Formula & Symmetry & System & Method & Remark & Result \\
\hline
an adatom of F on free-standing monolayer h-BN & - & - & rev-vdW-DF2 & such values missed their lab check & (0/1-) acceptor level above the valence band 1.01 eV; charge-state transition energy E(0/-1) on the absolute vacuum scale -4.96 eV \\
the gas-phase dissociation IrCp(C2H4)(CO)⁺ → IrCp(C2H4) + CO⁺ & - & - & ωB97M-V//ωB97X-D3(BJ) & not checked against measurements & energy change on dissociation at 0 K 9.55 eV \\
amorphous InGaZnO4 & - & In atom (bonded to 6 O; 3.24 Å from the defect) at interstitial H (charge -1; as a hydroxyl; nearest metals Zn at 2.3 Å, Ga at 2.5 Å, Zn at 2.8 Å, Ga at 2.9 Å and Ga at 3.2 Å) & HSE06 on r²SCAN geometries & such values missed their lab check, which had only other elements; a learned potential made the glass; it may ionize in a larger cell; metals trap two of the electrons, and in HSE06 such forms are almost never as stable as charge +1; includes a lasting rearrangement of the glass & ¹¹⁵In nuclear quadrupole coupling constant (C_Q) 243 MHz \\
CaZn$_{2}$Si$_{2}$ & I4/mmm & structure optimized with r2SCAN & LAK & - & ρλ along the a axis at constant λ 25.7 ×10⁻¹⁶ Ω m²; (ρ₀λ)_c, constant mean free path 35.3 ×10⁻¹⁶ Ω m²; resistivity × mean free path (constant MFP, based on direction-averaged conductivity) 28.3 ×10⁻¹⁶ Ω m² \\
corundum (alumina) & - & copper at the aluminum position ($\mathrm{Cu_{Al}}$), charge 0, spin 1, about C3 symmetry, nucleus: O with 4 Al at 1.86 to 1.97 Å, 4.66 Å from the atom with the most spin, mean of 3 alike & HSE06 & - & ¹⁷O HFC principal value A$_{ii}$ (lowest in magnitude) -0.24 MHz; principal component of A(¹⁷O) with the second-largest magnitude -0.26 MHz; largest-magnitude principal value of the ¹⁷O hyperfine tensor -2.63 MHz; core contribution to the ¹⁷O Fermi contact term 0.57 MHz \\
wurtzite GaN & P63mc & Pb on Ga's site, net spin 1 μB at charge 0 and 0 μB at charge -1 & DD-r²SCAN & - & (0/1-) acceptor level above the valence band 3.34 eV; (0/1-) acceptor level below the conduction band 0.35 eV \\
O_i at the asymmetric Σ27 GB of fcc Cu, (1 $\bar{4}$ 1)/($\bar{1}$1 $\bar{4}$ 5), θ = 35.4° & - & 91 sites prescreened with a machine-learned potential, this one at rank 48 from the most stable, 1.23 solute atoms per square nanometre & r²SCAN & not checked against measurements & segregation energy E$_{seg}$, referenced to the lowest-energy site in bulk Cu (negative means segregation is favorable) -0.80 eV \\
SiCl$_{3}$CH$_{3}$(ads) → CH$_{3}$(ads) + SiCl$_{3}$(ads) on Si-terminated t-MoSi$_{2}$(112) & - & - & RPBE//rev-vdW-DF2 & a lower path, on which other bonds change too, may exist; the reactant is unbound in this method, so this means little & energy barrier for the surface reaction from the adsorbed initial state 1.96 eV \\
antipolar o-Hf$_{0.5}$Zr$_{0.5}$O$_{2}$ (001) film (Pbca, freestanding, 6 cation layers thick) & - & indexing basis (a, b, c) = (10.0, 5.2, 5.1) Å, interleaved Hf and Zr planes, ε$_{∥}$ = +1.5% (biaxial), both faces bare & r²SCAN+rVV10 & not checked against measurements & interlayer spacing between cation layers 1 and 2 (numbered from the surface, averaged over both faces) 2.510 Å; interlayer spacing between cation layers 2 and 3 (numbered from the surface, averaged over both faces) 2.548 Å; interlayer spacing between cation layers 3 and 4 (numbered from the surface, averaged over both faces) 2.523 Å \\
otherwise adsorbate-free Si(001)-(2×1) & - & reaction C(CH3)3* → H* + CH2C(CH3)2(g) (β-hydride elimination; the group's β H atom goes to a surface Si atom that is two bonds from its site) at the two atoms of one dimer (Si-C(CH3)3 and Si-H), surface cell area 2.36 nm² & r²SCAN+rVV10 & a state with two lone dangling bonds may have a lower, spin-polarized form & product-state bond length of the newly formed H–Si bond 1.49 Å \\
α-cristobalite SiO2(101) with 4.9 single silanols per nm² & - & O atom (in C9H24HfN3O3; bonded to H and O) of the adsorbed product of the step O-Hf(NEtMe)3* + O3 → O-Hf(NEtMe)2(NMeCHMe-OOOH)* (earlier: Hf(NEtMe)4 binds at O-H and loses NEtMe as HNEtMe), coverage 0.61 per nm² & r²SCAN ΔSCF on r²SCAN+rVV10 geometries & not checked against measurements; the product may have lower forms & oxygen 1s binding energy shift excluding final-state relaxation (measured from O bonded to one neighbouring O in O$_{3}$ vapour) -0.50 eV \\
beta-silicon nitride & - & manganese at the silicon position ($\mathrm{Mn_{Si}}$), charge +1, spin 1, about Cs symmetry, nucleus: Si with 4 N at 1.72 to 1.77 Å, 3.11 Å from the atom with the most spin, mean of 2 alike & DD-PBE0 on HSE06 geometries & the isotropic part lacks core polarization & A$_{iso}$(²⁹Si) -6.16 MHz; axial spin-dipolar term b of the ²⁹Si A-tensor (A∥ = a$_{iso}$ + 2b) -1.01 MHz \\
amorphous In-Ga-Zn oxide (In:Ga:Zn = 2:1:1) & - & O atom (bonded to 2 In, 1 Ga and 1 Zn at 2.02 to 2.34 Å), defect-free, quenched sample 6 & r²SCAN & such values missed their lab check; a learned potential made the glass & ¹⁷O QCC (C_Q) 2.51 MHz; η$_{Q}$ 0.08 \\
Pt$_{3}$In$_{7}$ & Im$\bar{3}$m & structure optimized with r2SCAN & HSE06 & - & product of bulk resistivity and electron mean free path, ρ₀λ, for constant mean free path 21.1 ×10⁻¹⁶ Ω m² \\
CH$_{3}$CH$_{2}$CH$_{3}$ adsorbed on Si-terminated t-WSi$_{2}$(112) & - & - & rev-vdW-DF2 & this method missed its lab check on binding energies & adsorption free energy in the harmonic approximation at 200 °C and 10 Pa 0.74 eV; adsorption free energy in the harmonic approximation at 300 °C and 10 Pa 0.95 eV; adsorption free energy in the harmonic approximation at 400 °C and 10 Pa 1.16 eV \\
SiBCN (amorphous, 8 at% H, model formula Si$_{28}$B$_{24}$N$_{54}$C$_{8}$H$_{10}$) & - & reaction B-C + NH3 → B-NH2 + H-C of one molecule with one B-C bond, at one 1.64 Å bond picked for a low transition state and for a low product, with the attacked B bonded to 1 N and 2 C, and the leaving C to 2 B and 2 Si at angles of 91°, 117° and 121° to the bond & r²SCAN on r²SCAN+rVV10 geometries & barely checked against measurements; the glass is a bond-switching model; this glass's gap and easiest reactions may be those of defects; probably about 0.2 eV too low, to judge by coupled cluster on molecules & E(TS) − E(free molecule) − E(empty glass) 0.05 eV; activation energy relative to the molecule's lowest-energy state next to the bond 1.08 eV \\
the reaction Al(CH3)F* → Al(CH3)* + F* on W(110) & - & - & harmonic transition-state theory on rev-vdW-DF2 & this method missed its lab check on barriers & decadic logarithm of the forward rate coefficient in s⁻¹ at 200 °C 8.5; decadic logarithm of the forward rate coefficient in s⁻¹ at 300 °C 9.3; decadic logarithm of the forward rate coefficient in s⁻¹ at 400 °C 9.9; log₁₀(k_−1/s⁻¹), reverse step, per site with θ = 1 for each reacting adsorbate, T = 300 °C 10.8 \\
reaction Rh(C2H4)2(Cp)* + O* → Rh(C2H4)2* + cyclo[CH(O)CHCHCHCH]* on Rh(211) & - & - & rev-vdW-DF2 & this method missed its lab check; the barrier may be far too high, as the path may not begin at the reactant's lowest pose; only an estimate, as no saddle converged & energy barrier measured from the isolated adsorbed reactants 0.79 eV \\
ruthenium aluminide & Pm$\bar{3}$m & boron trapped by the aluminum vacancy & r²SCAN & not checked against measurements; the lone vacancy reconstructs, with one Ru atom moved from its own site to a site of Al & log₁₀ c$_{v}$ for 50% B trapping at 100 °C (c$_{v}$ in vacancies per host atom) -34.8; log₁₀ c$_{v}$ for 50% B trapping at 400 °C (c$_{v}$ in vacancies per host atom) -19.4; log₁₀ c$_{v}$ for 50% B trapping at 800 °C (c$_{v}$ in vacancies per host atom) -12.4 \\
monoclinic hafnium oxide & P2$_{1}$/c & vacancy on the oxygen sublattice next to lanthanum at the hafnium position ($\mathrm{V_{O}}$–$\mathrm{La_{Hf}}$), O site with Hf coordination number 3 and average bond distance 2.08 Å, supercell moment 0 μB for charge +1, 1 μB for charge 0 & HISS & - & total mass-weighted distortion ΔQ (+1/0) 3.41 amu^½ Å; max. atomic displacement, +1/0 0.33 Å \\
β-Ga2O3 & C2/m & In on Ga's site, octahedral Ga site, neutral, 1e20 defects/cm³ & PBEsol (partly with r²SCAN force constants) + T-matrix and Boltzmann transport & the same calculation in r2SCAN missed its lab check; the longest shear waves are probably too slow & avg. phonon-defect relaxation rate 1/τ$_{def}$ (f = 1 THz) 0.15 ns⁻¹ \\
diffusion of the Si vacancy along the coincidence interface of C54 TiSi2(001) with Ru(0001) & - & matched at 1:3 surface cells, rotated by 29.9°, Ru strained by 2% and 1.4%, with a the shortest axis and c the longest & RPBE & the same calculation in r2SCAN missed its lab check; an idealized interface & defect formation energy at the boundary minus that of the same defect in bulk TiSi$_{2}$ -0.51 eV \\
dissociation of adsorbed N$_{2}$H$_{4}$ into adsorbed NH$_{2}$NH and H on Ru(0001) with 1.3 preadsorbed Cp ligands per nm² & - & 1.59 nm² surface supercell & RPBE//rev-vdW-DF2 & any barrier to entering the layer is left out & transition-state energy relative to the gas-phase reactant 0.43 eV \\
the aqueous equilibrium [Pd(H2O)4]²⁺ + C3H4N2 ⇌ [Pd(C3H4N2)(H2O)3]²⁺ + H2O & - & ligand, in any protonation state: pyrazole & PBE0-D3(BJ)/SMD//B3LYP-D4 with 12 explicit outer waters & the same calculation in ωB97M-V/SMD missed its lab check; the method's mean absolute error on like measurements is 2.2 log units; a structure keeps a stray imaginary mode & log K for binding at 25 °C 9.4 \\
clean Pt(111) & - & reaction HfCl4 → HfCl3* + Cl*, 1.07 nm² surface unit cell & optB88-vdW//r²SCAN+rVV10 & not checked against measurements; its electronic state is in doubt & reaction energy from the separated reactants to the adsorbed products -1.47 eV \\
an isolated pair of neutral Mo and Bi atoms & - & lowest electronic state found, head-on collision, by centre-of-mass energy & scalar-relativistic PBE0 & not checked against measurements; lacks spin-orbit coupling, which matters here & turning-point distance for a collision energy of 1 eV 2.113 Å; turning-point distance for a collision energy of 3 eV 2.011 Å; turning-point distance for a collision energy of 10 eV 1.820 Å; turning-point distance for a collision energy of 30 eV 1.582 Å; turning-point distance for a collision energy of 100 eV 1.274 Å \\
neutral Co atom interacting with a neutral As atom in vacuum & - & lowest-lying state found, measured from the free-atom dissociation limit & scalar-relativistic Hartree-Fock & not checked against measurements & energy relative to the separated atoms at R = 0.6 Å 786.3 eV; energy relative to the separated atoms at R = 0.7 Å 465.2 eV; energy relative to the separated atoms at R = 0.8 Å 279.4 eV; energy relative to the separated atoms at R = 0.9 Å 170.1 eV; energy relative to the separated atoms at R = 1 Å 104.4 eV; energy relative to the separated atoms at R = 1.1 Å 65.88 eV \\
a-In-Ga-O (cation ratio In:Ga = 1:1) & - & In atom (bonded to 5 O; 3.87 Å from the defect) at an O vacancy holding one H (charge -1; as H on metal; the missing O was bonded to 4 In; nearest metals In at 2.1 Å, In at 2.3 Å, In at 2.3 Å, In at 2.6 Å and Ga at 3.1 Å) & r²SCAN & such values missed their lab check, which had only other elements; a learned potential made the glass; it may ionize in a larger cell; metals trap two of the electrons, and in HSE06 such forms are almost never as stable as charge +1 & ¹¹⁵In nuclear quadrupole coupling constant (C_Q) -122 MHz; η$_{Q}$ 0.53 \\
H-passivated Si(001)-(2×1) with one P atom immediately below the reaction site & - & reaction H* + H* → H2(g) (recombinative desorption) at the two atoms of one dimer (Si-H and Si-H), surface cell area 2.36 nm² & transition-state theory on RPBE//r²SCAN+rVV10 & r2SCAN+rVV10 missed its lab check on barriers & log10 k (k in s⁻¹) at 400 °C -0.6; log10 k (k in s⁻¹) at 600 °C 2.8; log10 k (k in s⁻¹) at 800 °C 4.9; log10 k (k in s⁻¹) at 1000 °C 6.4 \\
alpha-tellurium dioxide & P4$_{1}$2$_{1}$2 & carbon at an interstitial site ($\mathrm{C_{i}}$) & HSE06 & this charge state isn't settled & C–O nearest-neighbour bond length for charge +4 1.25 Å; C–O nearest-neighbour bond length for charge +2 1.26 Å; C–O nearest-neighbour bond length for charge 0 1.18 Å; C–O nearest-neighbour bond length for charge -1 1.27 Å; C–O nearest-neighbour bond length for charge -2 1.35 Å \\
Mo(110) substrate with a pseudomorphic Ni coating & - & - & rev-vdW-DF2 & the same calculation in r2SCAN+rVV10 missed its lab check on wetting & ΔE per atom for adding monolayer 1 from unstrained bulk metal (< 0 for wetting) -0.29 eV; per-atom energy of added monolayer 2 with the unstrained bulk metal as zero 0.44 eV; per-atom energy of added monolayer 3 with the unstrained bulk metal as zero 0.29 eV; areal energy cost of depositing the first monolayer from the bulk metal (negative if favorable) -0.67 J m⁻²; energy per atom to bury the first monolayer beneath the top substrate layer 0.68 eV \\
intermediate in the aqueous oxidation of the Ge-Si bond of GeF3-SiH3 (a cluster model of SiGe) by H2O2 & - & 3 further explicit waters, etchant at 1 mol/L, multistep oxidation; at this point: with the bond broken and nothing in its place & ωB97M-V/SMD//B3LYP-D4 & - & IAO atomic charge at the Ge centre 1.02 e; leaving Si atom charge (IAO) 1.03 e \\